Formula & Symmetry & System & Theory & Remark & Highest Γ-point phonon frequency [cm-1] \\
\hline
cotunnite (lead chloride) & Pnma & pressure: 2 GPa & DFT (r2SCAN) & without LO-TO splitting & 232 \\